Calculated properties

According to r2SCAN, CrPd4Au3 [Pmma] has an unsigned on-site spin magnetic moment (Cr, w/ SOC) of 3.54 μB.